Computed values

compound, symmetry, system, method, calculated band gap [eV], experiment
HfSiO₄ (hafnium(IV) silicate), "R3̄m, No. 166", -, LAK, 2.3, HfSiO4 (amorphous): band gap 6.0 eV
PbTiO₃ (lead(II) titanate), "Amm2, No. 38", lattice parameters set to BaTiO₃ values, PBE0, 4.0, -
HfC (hafnium(IV) carbide), "R3m, No. 160", -, PBEsol, 0.6, -
SiGe, "R3̄m, No. 166", +1.5% axial strain along [0001] at fixed cross-section, HSE06@PBE, 0.9, "Si0.5Ge0.5 (alloy, amorphous): optical gap 1.43 eV (film, hydrogenated a-Si,Ge:H, about 50 at.% Ge, magnetron sputtered, Tauc plot)"
AlP (aluminum monophosphide), "P6₃mc, No. 186", lattice parameters set to AlAs values, GW (G0W0@PBEsol), 2.8, unstrained AlP (phase not stated): band gap 2.45 eV (approximate)
SnSiO₄, "Cmmm, No. 65", -, GW (G0W0@LDA), 4.3, -
WMoIrPt, "Pmm2, No. 25", -2% strain applied along the [001] axis, PBE, 0.0, -
TlSe, Fm-3m, -, r2SCAN, 0.0, TlSe (I4/mcm): band gap 0.74 eV (298 K)